formula & case & method & remark & Gibbs energy of the product complex relative to the separated reactants (25 °C) [kJ/mol] \\
\hline
borosilicate glass Si-O scission by HF$_2$⁻ (aqueous, cluster model Si(OH)$_3$-OB(OH)$_2$) & associative attack at 1 molar etchant, with 3 more water molecules included explicitly & LC-ωPBE-D3(BJ)/SMD//B3LYP-D4 & this method missed its lab check & -4.1 \\